Task: estimate the BEEF-vdW result for Mo3Se2SnTe6 [P3m1, no. 156].
Answer: volume 27 Å³/atom